{"compound": "gaseous RhOCl", "system": "name: chlorooxorhodium", "method": "binary-encounter-Bethe (BEB) theory on Hartree-Fock orbitals with an ωB97M-V threshold", "remark": "not checked against measurements; its ionization threshold is unsure; Hartree-Fock's electronic state may differ from DFT's", "peak value of the total electron ionisation cross-section Q_ion [Å²]": 9.20, "electron kinetic energy at the ionisation cross-section peak (E_peak) [eV]": 82}
{"compound": "single-atom Ni on a suspended graphene sheet with a 4O-substituted divacancy rim", "system": "where it lands", "method": "r2SCAN+rVV10", "remark": "this method missed its lab check", "out-of-plane distance from the center plane of the sheet [angstrom]": 0.02}
{"compound": "gas-phase reaction SnCl3(OMe) → SnCl2(OMe) + Cl", "method": "a collision-limit estimate on ωB97M(2)//PBE0-D3(BJ)", "remark": "not checked against measurements", "common logarithm of an upper bound on the high-pressure-limit rate constant in s⁻¹ at 200 °C": -21.9, "common logarithm of an upper bound on the high-pressure-limit rate constant in s⁻¹ at 300 °C": -15.0, "common logarithm of an upper bound on the high-pressure-limit rate constant in s⁻¹ at 400 °C": -10.2}
{"compound": "the reaction Br2* → 2 Br* on Si-terminated hexagonal MoSi2(10-11)", "method": "r2SCAN+rVV10//rev-vdW-DF2", "remark": "the same calculation in rev-vdW-DF2 missed its lab check; no saddle, as the path falls straight to the products; a reactant or product has no intact minimum", "apparent activation energy along the proposed path, relative to the reactant in the gas phase [eV]": -0.98}